First-principles data

* bare Cu(111), I atom (bonded to 3 Cu of the surface; one of 3 alike) of reacted SbI3 (split into Sb (on Cu) and 3 × I (on Cu)), coverage 1.14 per nm²: RPBE ΔSCF on r2SCAN+rVV10 geometries (remark: not checked against measurements; other products may be lower) ΔBE(I 3d5/2) vs. I bonded to Sb in SbI$_{3}$(g) (adsorbate-free surface work function Φ added) -2.02 eV
* silicon (100) surface in the 2×1 reconstruction with one fluorine atom bonded to each dimer atom, I atom (in H2ISi; bonded to Si) of reacted SiH2I2 (split into FH2ISi (with F from the slab, with no bond to the surface) and I (on Si)), coverage 0.85 per nm²: r2SCAN ΔSCF on r2SCAN+rVV10 geometries (remark: not checked against measurements; other products may be lower) I 3d5/2 binding energy minus that of I bonded to Si in gaseous SiH$_{2}$I$_{2}$ -0.63 eV, initial-state component of the I 3d5/2 binding energy shift with respect to I bound to Si in gaseous SiH$_{2}$I$_{2}$ 0.46 eV, final-state component ΔE$_{final}$ of the I 3d5/2 shift from I bonded to Si in SiH$_{2}$I$_{2}$ gas -1.09 eV
* bare anatase TiO2(101), I atom (in H2ISi; bonded to Si, and to Ti of the surface) of reacted SiH2I2 (split into H2ISi (on O and Ti) and I (on Ti)), coverage 0.86 per nm²: r2SCAN ΔSCF on r2SCAN+rVV10 geometries (remark: not checked against measurements; other products may be lower) I 3d5/2 binding energy minus that of I bonded to Si in gaseous SiH$_{2}$I$_{2}$ -1.01 eV, initial-state component of the I 3d5/2 binding energy shift with respect to I bound to Si in gaseous SiH$_{2}$I$_{2}$ 0.27 eV, final-state component ΔE$_{final}$ of the I 3d5/2 shift from I bonded to Si in SiH$_{2}$I$_{2}$ gas -1.28 eV
* pristine Mo(110), I atom (in I3Ti; bonded to Ti, and to 3 Mo of the surface; one of 3 alike) of reacted TiI4 (split into I3Ti (on Mo) and I (on Mo)), coverage 0.89 per nm²: r2SCAN ΔSCF on r2SCAN+rVV10 geometries (remark: not checked against measurements; other products may be lower) core-level I 3d5/2 binding-energy shift (relative to I bonded to Ti in gaseous titanium tetraiodide, after adding the adsorbate-free surface's work function) -1.01 eV, initial-state part of the I 3d5/2 shift (relative to I bonded to Ti in gaseous titanium tetraiodide, after adding the adsorbate-free surface's work function) 1.30 eV, final-state (screening) part of the I 3d5/2 shift (relative to I bonded to Ti in gaseous titanium tetraiodide, after adding the adsorbate-free surface's work function) -2.31 eV
* bare Pd(111), I atom (bonded to 3 Pd of the surface; one of 2 alike) of reacted SiH2I2 (split into SiH (on Pd), H (on Pd) and 2 × I (on Pd)), coverage 0.95 per nm²: PBEsol ΔSCF on r2SCAN+rVV10 geometries (remark: not checked against measurements; other products may be lower) ΔBE(I 3d5/2) vs. I bonded to Si in SiH$_{2}$I$_{2}$(g) (adsorbate-free surface work function Φ added) -1.91 eV
* bare h-La$_{2}$O$_{3}$(0001), I atom (in H2ISi; bonded to Si, and to La of the surface) of reacted SiH2I2 (split into H2ISi (on La and O) and I (on La)), coverage 0.83 per nm²: HSE06 ΔSCF on r2SCAN+rVV10 geometries (remark: not checked against measurements; other products may be lower; a little less sure, as it converged slowly) I 3d5/2 binding energy minus that of I bonded to Si in gaseous SiH$_{2}$I$_{2}$ -1.46 eV
* pristine CoSi$_{2}$(111) terminated by a complete Si–Co–Si triple layer, I atom (in I2Si; bonded to Si, and to Co of the surface) of reacted SiI4 (split into I2Si (on Co and Si) and 2 × I (on Co and Si)), coverage 0.91 per nm²: r2SCAN ΔSCF on r2SCAN+rVV10 geometries (remark: not checked against measurements; other products may be lower) ΔBE(I 3d5/2) vs. I bonded to Si in SiI$_{4}$(g) (adsorbate-free surface work function Φ added) -1.20 eV, I 3d5/2 BE shift, initial-state part (adsorbate-free surface WF added, reference: I bonded to Si in gas-phase SiI$_{4}$) 1.55 eV, I 3d5/2 BE shift due to final-state effects, referenced to I bound to Si in SiI$_{4}$ vapor (WF of the adsorbate-free surface added to the BE) -2.75 eV